- GaN, lithium at an interstitial site: the study of a defect (r²SCAN, against HSE06's band edges) defect's formation energy in mid-gap, under the growth that favours it 0.82 eV, interstitial's formation energy in mid-gap, from its element 0.28 eV